Computed values

[PBE+U] LiCr2F7 (C2/c): lattice parameter a = 17.52 Å, unit-cell edge length b = 4.881 Å, c lattice constant = 5.476 Å, cell angle beta (conventional cell) = 91.20 degrees
[LDA] InSbSe2Te (R3m): theoretical E_g = 0.18 eV
[PET-OMat-S (machine-learned potential)] Zn2Sn2Se3Te3 (Cm) (remark: doubtful: it includes the strain energy of another functional's geometry): formation energy from the elements = -0.22 eV atom⁻¹
[HSE06] w-boron nitride: theoretical E_g = 6.57 eV [measured: BN (hexagonal (h-BN), P63/mmc): band gap = 5.8 eV (reflection)]
[r²SCAN] B3P2As (I-4m2), uniaxial [100] strain of +0.5%: orientationally averaged effective hole mass (harmonic average) = 0.254 mₑ, elastic strain energy = 0.329 meV/atom, axial stress under uniaxial loading (tensile positive) = 1.849 GPa
[PBEsol] VSi5C5Sn (Cm): average distance from the V site to its 4 nearest neighbors = 2.256 Å
[rev-vdW-DF2] SnGeS2 (Pmc21): average volume per atom = 22.7 Å³ per atom
[rev-vdW-DF2] cadmium silicon phosphide (CdSiP2) (R3m), lattice fixed to that of PbSiP2: mean NN distance = 2.323 Å, average distance from the Cd site to its 3 nearest neighbors = 2.455 Å
[WC] LuYO3 (P3m1): theoretical E_g = 4.33 eV
[rev-vdW-DF2] CoPSe3 (R-3), at 2 GPa: average volume per atom = 18.8 Å³ per atom
[PBE+D3(BJ)] HfPtS2Se2 (P3m1), uniaxial [1-100] strain of +1% (remark: doubtful: the gap is so narrow that the bands may be inverted): effective mass of electrons = 0.49 mₑ
[PBE] zinc-blende CdTe (F-43m), -0.8% uniaxial strain along [001]: density = 5.567 g/cm³, mean NN distance = 2.854 Å, smallest first-neighbour distance of tellurium = 2.854 Å, largest Te–ligand distance in the first coordination shell = 2.854 Å, strain averaged over the two transverse directions = 0.314 % [measured: unstrained CdTe (F-43m): density = 5.85 g/cm³ (polycrystal, hot-pressed)]
[LDA] Ni4SiGe3 (Pmn2_1), uniaxial [001] strain of +3% (remark: doubtful): axial stress under uniaxial loading (tensile positive) = 4.032 GPa
[PBEsol] MoRu9 (P-6m2), -1.5% biaxial strain parallel to (0001) (remark: doubtful): elastic strain energy = 14.17 meV/atom
[PBE+D3(BJ)] zinc telluride (ZnTe), +0.8% biaxial strain parallel to (001): elastic strain energy = 0.466 meV/atom, average in-plane stress (σ_xx + σ_yy)/2 (tensile > 0) = 0.595 GPa
[rev-vdW-DF2] CdSMoO6 (P-42_1m): average volume per atom = 13.3 Å³ per atom
[EAM (force field)] CoPt3Ni2 (C2/m), -0.75% biaxial strain parallel to (001): average volume per atom = 12.7 Å³ per atom
[CHGNet 0.3.0 (machine-learned potential)] SrAl2Si2 (P-3m1), uniaxial [0001] strain of +2%: elastic strain energy = 0.485 meV/atom, axial stress under uniaxial loading (tensile positive) = 0.312 GPa
[PBE+D3(BJ)] In3GaTeSe3 (P3m1), +1.5% shear deformation between [11-20] and [1-100] (remark: doubtful: the gap is so narrow that the bands may be crossed or inverted): theoretical direct band gap = 0.079 eV
[rev-vdW-DF2] CoCu (Pm-3m) (remark: doubtful: it includes the strain energy of another functional's geometry): formation energy from the elements = 0.27 eV atom⁻¹
[revPBE] B2 NiMn, uniaxial [111] strain of -4.5%, laterally clamped: mean density of states in a window of roughly ±0.2 eV centred on E_F = 0.745 states/eV per atom, mean Fermi velocity ⟨v_F⟩ = 3.494 10⁵ m/s, DOS spin polarization near E_F = -60.07 %, maximum atom-resolved spin moment = 3.517 Bohr magnetons, elastic strain energy = 25.16 meV/atom, axial stress under uniaxial loading (tensile positive) = -14.71 GPa
[PBEsol+U] BiMn2SbO6 (R3), AFM, alternating (0001) planes: maximum atom-resolved spin moment = 4.532 Bohr magnetons, E − E_FM (FM-initialized reference) = 200.8 meV per Mn atom
[CHGNet 0.3.0 (machine-learned potential)] Pd8In3Sn (P-6m2): average volume per atom = 17.1 Å³ per atom
[PBEsol] Sb4Te2Se (R-3m), on the lattice of Bi4Te2Se: mean NN distance = 3.016 Å, mean first-shell distance ⟨R⟩ for the Sb site = 3.016 Å